First-principles data

interstitial O in amorphous InGaZnO4 (cooled at 3 K/ps), mean over sites / HSE06 (relaxed in HSE06) (remark: a learned potential made the glass; not checked against measurements, and a related check on crystals missed) / transition level below conduction band (0/-1): 0.64 eV / transition level below conduction band (-1/-2): 1.30 eV / transition level above valence band (0/-2): 1.69 eV / transition level above valence band (0/-1): 2.02 eV / transition level above valence band (-1/-2): 1.36 eV